Computed values

When AgTaS3 [Cmcm, orthorhombic] is calculated with r2SCAN meta-GGA, the DOS within ~0.2 eV of EF is 0.020 states/eV per atom.